Simulation summary

According to DFT (PBEsol), beta-quartz SiO₂ (+1.5% biaxial strain in (101̄0), no Poisson relaxation) has an energy relative to the unstrained cell of 5.806 meV/atom and a mean in-plane stress, positive in tension of 4.505 GPa.
At the DFT (PBE) level, rhombohedral BiAlO₃ (R3m) (P = 2.5 GPa) shows a volume of 11 Å³ per atom.
According to DFT-LDA, MnGe3S2Se2 (Imm2) (+3% biaxial strain in the (001) plane, other dimensions held) has a largest spin moment on one atom of 4.740 μB.
According to DFT (PBEsol), Fe4Ni (Fmmm) (+1% biaxial strain in the (001) plane) has a density of states within about 0.2 eV of the Fermi level of 1.091 states/eV per atom, a spin polarisation near the Fermi level of 9.01 %, a largest spin moment on one atom of 2.372 μB, an energy relative to the unstrained cell of 2.159 meV/atom and a mean in-plane stress, positive in tension of 3.270 GPa.